Calculated properties

Compound & Symmetry & Method & Remark & n-type doping limit (E$_{CBM}$ − E$_F$) [eV] \\
\hline
monoclinic VTaO$_5$ & No. 14 & r²SCAN with HSE06 band edges & only lower bounds & -0.25 \\